Task: estimate the HLE17 result for the tetragonal Zn2SiO4(100) surface in #121 (thickness t = 11.8 Å).
Answer: electron affinity (EA) 6.0 eV

Task: estimate the PET-MAD-S 1.6 (machine-learned potential) result for the orthorhombic IrIn2O6(001) surface in #58 (thickness t = 13.1 Å).
Answer: surface formation energy 1.5 J m-2